product complex of Zr(N(CH3)2)4 + Si2H6 → Zr(N(CH3)2)3(SiH3) + SiH3N(CH3)2 (gas-phase silylation), singlet state; ωB97X-D3(BJ); Zr-N bond length (bond that breaks during the reaction): 2.53 Å; Mayer bond index of the Zr-N bond that the reaction cleaves: 0.21; scissile Si–Si bond distance: 3.99 Å; Mayer bond order of the Si-Si bond cleaved in the reaction: 0.00; Zr-Si bond distance (bond that forms during the reaction): 2.73 Å; Zr-Si MBO (bond formed on reaction): 0.91